Calculated properties

Zr3Ni2Zn9 (space group Immm) / r²SCAN / DOS at the Fermi level: 0.54 per eV per atom
Sr$_{2}$Rh$_{3}$PtBi$_{4}$ (space group P$\bar{4}$m2) / r²SCAN+rVV10 / bare intraband plasma frequency ħω_p: 4.04 eV / minimum Drude plasma frequency over polarization directions: 2.36 eV / lowest plasmon energy: 13.60 eV / quasi-static Q$_{LSPR}$ (−ε$_{1}$/ε$_{2}$) at 633 nm: 0.24 / fraction of incident sunlight absorbed by an opaque specimen: 43 % / daylight transmittance of a 10 nm film: 42 %
HfZr$_{2}$Pt$_{4}$Sb$_{4}$ (space group I$\bar{4}$2m) / r²SCAN + spin-orbit coupling / spin-orbit-induced spin splitting in the valence band: 0.00 meV / k-linear spin-splitting coefficient of the valence band: 0.08 eV Å / energy separation of the spin-split conduction bands: 0.00 meV / spin-splitting parameter α of the conduction band: 0.06 eV Å
BaSr$_{5}$Ca$_{6}$ (space group Immm) / r²SCAN / barium site moment: 0.07 μ_B
La$_{5}$YCo$_{3}$ (space group C2/m) / r²SCAN / plasma frequency: 2.05 eV / √⟨v_F²⟩: 2.59 ×10⁵ m/s / ρλ: 32.5 ×10⁻¹⁶ Ω m² / minimum plasma frequency: 1.80 eV / maximum plasma energy ħω_p: 2.25 eV / product of bulk resistivity and mean free path (ρ$_{0λ}$) along the optimal axis: 27.7 ×10⁻¹⁶ Ω m²
Nb$_{2}$VB$_{6}$ (space group P6/mmm) / r²SCAN / DOS at the Fermi level: 0.35 per eV per atom
Ti$_{6}$Ni$_{5}$Ir (space group C2/m) / r²SCAN / plasma frequency: 2.27 eV / √⟨v_F²⟩: 2.02 ×10⁵ m/s / ρλ: 21.0 ×10⁻¹⁶ Ω m² / minimum plasma frequency: 1.67 eV / maximum plasma energy ħω_p: 2.57 eV / product of bulk resistivity and mean free path (ρ$_{0λ}$) along the optimal axis: 17.2 ×10⁻¹⁶ Ω m²
Ti$_{4}$PtN$_{2}$ (space group Cmcm) / r²SCAN / plasma frequency: 3.55 eV / √⟨v_F²⟩: 3.31 ×10⁵ m/s / ρλ: 13.5 ×10⁻¹⁶ Ω m² / minimum plasma frequency: 2.32 eV / maximum plasma energy ħω_p: 4.68 eV / product of bulk resistivity and mean free path (ρ$_{0λ}$) along the optimal axis: 8.34 ×10⁻¹⁶ Ω m²
RbCuCl3 (space group C2/c) / r²SCAN+U+rVV10 / average Bader volume of Rb: 27.4 Å³ / average Bader volume of Cu: 10.5 Å³ / average Bader volume of Cl: 28.5 Å³
C26H36NiO4P2 (space group P-1) / r²SCAN+rVV10 / nickel site moment: 1.53 μ_B / phosphorus site moment: 0.03 μ_B
CaCu$_{2}$In$_{5}$ (space group Immm) / r²SCAN / E$_{form}$: -0.20 eV per atom
CaGaAl (space group P6$_{3}$mc) / r²SCAN / reflectivity for light of wavelength 450 nm: 61 % / reflectivity for light of wavelength 550 nm: 68 % / reflectivity for light of wavelength 633 nm: 69 % / reflectivity for light of wavelength 650 nm: 68 %
CaAgCuF6 (space group P-1) / r²SCAN+U / energy above the hull (EAH): 85 meV atom⁻¹ / ρ$_{calc}$: 4.35 g/cm^3
BaPd$_{2}$Ga$_{2}$ (space group P2$_{1}$/c) / r²SCAN / DOS at the Fermi level: 0.41 per eV per atom
CsTl2Bi2Cl9 (space group P-3m1) / r²SCAN+rVV10 / zz component of the Bi electric-field-gradient tensor in its principal axis system: -5.88 ×10²¹ V/m² / η of the EFG at Bi: 0.00 / unsigned quadrupole coupling constant (QCC) of Bi: 60.0 MHz / highest ν$_{NQR}$(Bi): 10.0 MHz
RbBeUS$_{4}$ (space group P2$_{1}$/m) / HSE / calculated electronic band gap: 1.01 eV
C$_{28}$H$_{32}$Cl$_{2}$MnN$_{8}$O$_{2}$ (space group P$\bar{1}$) / r²SCAN+rVV10 / E$_{form}$: -0.17 eV per atom
IrAu2Sn4 (space group C2/m) / r²SCAN / elastic stiffness C44: 40.2 GPa / elastic stiffness C55: 47.5 GPa / elastic stiffness C66: 36.7 GPa / elastic stiffness C15: -17.1 GPa / elastic stiffness C25: 7.8 GPa / elastic stiffness C35: 6.6 GPa
AgCdVO4 (space group Pnma) / r²SCAN / O 2p orbital occupancy per atom: 5.0 / barycentre of the filled part of the O 2p band referenced to the valence band edge E$_{v}$: -3.05 eV
RbCaTiF6 (space group Imma) / r²SCAN+U / magnetization: 0.081 T
La$_{2}$Y$_{2}$Ag (space group I4/mmm) / r²SCAN / reflectivity for light of wavelength 450 nm: 64 % / reflectivity for light of wavelength 550 nm: 58 % / reflectivity for light of wavelength 633 nm: 58 % / reflectivity for light of wavelength 650 nm: 58 %
YNi3Si3 (space group I4/mmm) / r²SCAN / maximum ρλ over the transport axes: 27.6 ×10⁻¹⁶ Ω m²
CsCdAsCl$_{6}$ (space group P312) / r²SCAN+rVV10 / average volume per atom: 32.7 Å3/atom
Sr$_{2}$Pd$_{3}$AuSi$_{4}$ (space group P$\bar{4}$m2) / r²SCAN / E$_{form}$: -0.70 eV per atom
WRhZn (space group P4/nmm) / r²SCAN / CIELAB lightness L*: 84 / CIELAB a*: -1 / CIE 1976 b* coordinate: 4 / chroma in the CIE L*a*b* colour space: 4
LaZn$_{2}$In$_{2}$ (space group I4/mmm) / r²SCAN / elastic stiffness C11: 121 GPa / elastic stiffness C12: 32.9 GPa / elastic stiffness C13: 51.1 GPa / elastic stiffness C33: 119 GPa / elastic stiffness C44: 53.6 GPa / elastic stiffness C66: 46.7 GPa
YSn2Ge (space group P4/mmm) / r²SCAN / average QTAIM charge of Y: 1.60 e / average QTAIM charge of Sn: -0.41 e / average QTAIM charge of Ge: -0.77 e
Ca$_{2}$Au$_{7}$Ge$_{2}$ (space group C2/m) / r²SCAN / CIELAB lightness L*: 84 / CIELAB a*: 0.00 / CIE 1976 b* coordinate: 6 / chroma in the CIE L*a*b* colour space: 6
MgPd$_{3}$Au$_{4}$ (space group C222) / r²SCAN / 4d-projected local density of states at the Fermi level per eV per palladium atom: 0.33 / 5d-projected local density of states at the Fermi level per eV per gold atom: 0.10
Rh$_{5}$Sn (space group Cmmm) / r²SCAN / nearest-neighbour Rh–Rh distance: 2.66 Å / Rh–Sn nearest-neighbor distance: 2.75 Å
La$_{4}$Pt$_{2}$In$_{5}$ (space group P2/m) / r²SCAN / maximum ρλ over the transport axes: 28.8 ×10⁻¹⁶ Ω m²
InPuSn2Cl8 (space group P-1) / r²SCAN+rVV10 / energy above the hull (EAH): 79 meV atom⁻¹ / energy of cohesion: 3.53 eV per atom / ρ$_{calc}$: 4.03 g/cm^3 / E$_{form}$ (SOC): -1.534 eV per atom